Computed values

the GaAs1−xSbx (x = 0.3125)/GaAs1−xSbx (x = 0.0625) interface, strained to AlAs0.875Sb0.125 (001) was studied in HSE06+SOC, where its conduction band offset ΔE_c (positive if lower in GaAs0.6875Sb0.3125) equals -0.144 eV, its valence band offset ΔE_v (positive if lower in GaAs0.9375Sb0.0625) equals 0.279 eV, its calculated band gap E_g of GaAs0.6875Sb0.3125 equals 0.862 eV and its calculated band gap E_g of GaAs0.9375Sb0.0625 equals 0.998 eV.

Fm-3m LiBr(100) on P4/nmm Bi2OS2(001), fit 2 was studied in r2SCAN+rVV10 with HSE06 band edges, where its valence band offset ΔE_v (positive if lower in Bi2OS2) equals -1.56 eV and its conduction band offset ΔE_c (positive if lower in Bi2OS2) equals 3.63 eV.

Within r2SCAN+rVV10, cubic AlAs (110) on a cubic ZnAl2O4 (110) substrate is found to have an interface separation energy of 1.64 J m⁻², a shortest nearest-neighbor distance across the interface of 1.80 Å and an interfacial dipole of 0.411 eV.

cubic Au (100) on a monoclinic Ag2SiS3 (001) substrate was studied in r2SCAN+rVV10, where its shortest nearest-neighbor distance across the interface equals 2.67 Å and its interfacial dipole equals 0.373 eV.